Calculations on randomly distributed Ru_Ni substitutional defects in nickel monoaluminide in Pm$\bar{3}$m, cubic (2.8 defects per 100 lattice sites, i.e. 6% of the Ni sublattice) with PBEsol yield a minimum Ru–Ru nearest-neighbor distance of 2.94 Å, a closest Ru···Ni contact of 2.83 Å, a closest Ru···Al contact of 2.48 Å, a minimum Ni–Ni nearest-neighbor distance of 2.81 Å, a closest Ni···Al contact of 2.43 Å and a minimum Al–Al nearest-neighbor distance of 2.80 Å.